DFT results

The reaction Mo(PhEt)2 → C16H19Mo* + H* (by C-H scission; Mo(PhEt)2 = bis(ethylbenzene)molybdenum) at a full inhibitor layer of ethanol (bound by EtOH → C2H5O* + ½ H2; 6.7 per nm²) on clean tungsten (110) surface (1.48 nm² cell) was studied in optB88-vdW//r2SCAN+rVV10 (remark: not checked against measurements), where its E(adsorbed products) − E(separated reactants) equals 0.87 eV.